Computed values

monoclinic PdNiGe2 (space group P21/m) / GGA-PBE / shortest Ni–neighbor distance in the first coordination shell 2.358 Å / longest Ni–neighbour distance in the first coordination sphere 2.937 Å
CoNi3Si8 (space group Cmmm), +1% uniaxial strain along [001] / GGA-PBE / average DOS within approximately ±0.4 eV of the Fermi level 0.216 states/eV per atom / ΔE vs. the undeformed cell 0.661 meV atom⁻¹ / uniaxial stress σ (positive in tension) 1.776 GPa